crystal, symmetry, theory, formation energy per atom [eV per atom], experiment
Ni2TiSi3, "I4/mmm, No. 139", r2SCAN meta-GGA, -0.54, -
Sc3BiK4O8, "R-3m, No. 166", r2SCAN meta-GGA, -2.58, -
NbZrCAs, "P-3m1, No. 164", r2SCAN meta-GGA, -0.97, -
V4AuGeC2, P-6m2, r2SCAN meta-GGA, -0.48, -
SmPr4N5, "I4, No. 79", r2SCAN meta-GGA, -1.54, -
SrNpIrO6, P-31c, r2SCAN+U, -2.38, -
Ni13Co3, "Amm2, No. 38", r2SCAN meta-GGA, 0.03, -
La2PdAu3Si4, P-4m2, r2SCAN meta-GGA, -0.73, -
SnRh2Te, "P21/c, No. 14", r2SCAN meta-GGA, -0.44, -
CsYC2O6, "C2/c, No. 15", r2SCAN meta-GGA, -2.30, -
Zn8Au6Ge, "R-3, No. 148", r2SCAN meta-GGA, -0.16, -
C7H7Cl5Ru, "P-1, No. 2", r2SCAN+rVV10, -0.21, -
AgMgBa, "P-62m, No. 189", r2SCAN meta-GGA, -0.19, -
Cm4Po3S4, "C2/m, No. 12", r2SCAN+rVV10, -1.78, -
Rb2BiHBr6, Cm, r2SCAN+rVV10, -1.20, -
zirconium tetrafluoride, "Ccce, No. 68", r2SCAN+rVV10, -4.01, "ZrF4 (monoclinic, C2/c): formation enthalpy = -1911.3 kJ/mol (298 K)"